| Compound | Symmetry | System | Theory | Remark | Result |
|---|---|---|---|---|---|
| Ge<sub>5</sub>Si<sub>2</sub>C | P3m1 | -0.75% [11-20] uniaxial strain | SCAN | - | computed E<sub>g</sub> 0.00 eV |
| Cs<sub>2</sub>Rb<sub>2</sub>NaAg<sub>3</sub>S<sub>4</sub> | Fmm2 | - | PBEsol | - | polycrystalline transverse sound velocity 1.617 km/s; Debye temperature from elastic constants 180.7 K |
| ordered HgS<sub>0.625</sub>Te<sub>0.375</sub> | P3m1 | - | r²SCAN | - | calculated density 7.581 g/cc; average nearest-neighbor distance 2.645 Å; unit cell dimension a 4.361 Å; unit cell dimension c 28.56 Å; avg. NN distance at the Hg site (4 neighbors) 2.679 Å |
| KAgO<sub>2</sub> | C2/m | - | PBEsol | - | volume 16.2 A^3/atom |
| lithium iodate | P6<sub>3</sub> | +1.6% isotropic strain within the (0001) plane | PET-OMAD-S+D3(BJ) (machine-learned potential) | - | strain-induced change in total energy 2.617 meV atom⁻¹; average in-plane stress (σ<sub>xx</sub> + σ<sub>yy</sub>)/2 (tensile > 0) 2.127 GPa |
| ordered LiCl<sub>0.75</sub>Br<sub>0.25</sub> | Pm-3m | +2.4% isotropic strain within the (001) plane | WC | - | strain-induced change in total energy 3.280 meV atom⁻¹; average in-plane stress (σ<sub>xx</sub> + σ<sub>yy</sub>)/2 (tensile > 0) 1.465 GPa |
| sodium tetrahydroaluminate | Cmcm | - | PBEsol | - | largest normal-mode wavenumber at the simulation cell's Brillouin-zone center 1804 cm⁻¹ |
| SrCu<sub>2</sub>Si<sub>2</sub> | I4/mmm | - | WC | doubtful: it includes the strain energy of another functional's geometry | heat of formation -0.40 eV atom⁻¹ |